phonons alone in r2SCAN, at 300 K run on W3Mo13 (Amm2) finished: electron λ_mfp (300 K, r2SCAN) = 11.8 nm